DFT results

* Hf₂Al in I4/mcm, no. 140, (1 1 0) face, Hf-terminated, with 2 Al beneath: r2SCAN work function 3.53 eV
* Ti₃Ge in I4̄, no. 82, (1 0 0) face, Ti-terminated, with Ge and Ti beneath: r2SCAN work function 3.83 eV
* La₃NiIr₂Zn₃ in P6̄2m, no. 189, (112̄0) face, terminated by 2 Zn, with NiIr₂ beneath: r2SCAN work function 4.07 eV
* Ce₅C₆Br₃ in C2/m, no. 12, (2 0 1̄) face, Br-terminated, with Ce beneath: r2SCAN work function 3.19 eV